Simulation summary

BaIrRhO6 in P-31m by SOGGA → mean atomic volume 14.6 Å3/atom